{"compound": "decomposition of adsorbed RhCl(CO)₂ to adsorbed RhCl(CO) and adsorbed CO on Rh(211) with 10.3 preadsorbed B atoms per nm²", "system": "1.07 nm² cell", "method": "rev-vdW-DF2", "Rh-C distance in the transition state (breaking bond) [Å]": 2.65, "magnitude of the transition state's imaginary frequency (rigid slab) [cm-1]": 82, "net Bader charge on the adsorbate in the transition state [e]": -0.70, "zero-point correction to the forward barrier [eV]": -0.01}